Calculated properties

formula  system  functional  remark  initial-state (IS) core-level shift ΔEIS of Ge 2p, with the mean binding energy inside the defect-free Si₀.₅Ge₀.₅ taken as zero [eV]  final-state contribution to the Ge 2p binding-energy shift relative to the mean line inside defect-free Si₀.₅Ge₀.₅ [eV]
pseudomorphic Si0.5Ge0.5 on Si(001)  Ge atom (bonded to 1 Si at 2.41 Å and 2 Ge at 2.45 to 2.52 Å; 2.1 Å from the defect's centre; 6.2 Å into the Si0.5Ge0.5 from the interface) at a Si vacancy (charge -1; spin moment 1 μB; 4.9 Å into the Si0.5Ge0.5 from the interface) in a stack  PBEsol ΔSCF on HSE06 geometries  atoms' shifts narrowly missed their lab check; one small model of the interface  -0.48  -0.19